compound  space group  case  functional  remark  computed band-gap energy [eV]
monoclinic AgZn₄Al₂  C2/m  fixed MgZn₄Al₂ cell  HSE06  -  0.00
tetragonal barium metaplumbate  -  -  r²SCAN  doubtful: the gap is so narrow that the bands may be crossed or inverted  0.13
monoclinic Na₂TlInBr₄  P2/m  -  N12-SX  -  3.41
rhombohedral CaYAsS  R3m  fixed CaYPS cell  r²SCAN  -  0.55